Simulation summary

[rVV10] Co₃Cu₃S₄Se₂ (P3m1, trigonal), substitutional chlorine on the selenium site (ClSe) (3-fold site), 25% Cl (remark: doubtful): N(E) within ~0.4 eV of EF = 0.752 states/eV per atom, near-EF spin polarization = -8.04 %, total magnetization of the cell = 3.493 Bohr magnetons, largest single-site spin moment (m_max) = 1.510 Bohr magnetons
[r²SCAN] W₃Hf₃C₅ (Cm, monoclinic), substitutional tantalum on the hafnium site (TaHf) (site 1 of 2), 11.1% Ta: N(E) within ~0.4 eV of EF = 0.346 states/eV per atom
[BLYP] (112̄0)-oriented MoWC₂ surface (P6̄m2, hexagonal), 4.3 Å film: WF = 3.82 eV
[GGA-PBEsol] TaNb4N5 (I4/m): V/N = 10.5 A^3/atom
[GGA-PBE] (001)-oriented fcc Co surface, 14.1 Å film: ⟨dNN⟩ = 2.459 Å, film thickness (nucleus to nucleus) = 12.22 Å, shortest nearest-neighbor distance = 2.437 Å
[LDA] Al₂GaCo₂ (P3m1, trigonal), substitutional copper on the aluminum site (CuAl) (6-fold site), 1 in 12 (remark: doubtful: it includes the strain energy of another functional's geometry): substitutional energy = 1.57 eV
[GGA-PBE] Ga₂In₂PAs₃ (R3m, rhombohedral), substitutional tin on the arsenic site (SnAs) (site 1 of 3), 1 in 12 (remark: doubtful: the moment doesn't fit the electron count, so bands are partly filled on this k-mesh): total magnetization of the cell = 0.669 Bohr magnetons, largest single-site spin moment (m_max) = 0.142 Bohr magnetons
[HSE06@PBE] ZnCdSrAs₂ (P3m1, trigonal): calculated energy band gap = 0.78 eV